Simulation summary

PET-MAD-S 1.6+D3(BJ) (machine-learned potential) predicts that K$_{5}$H$_{4}$F (No. 71) has a bulk modulus K of 18 GPa.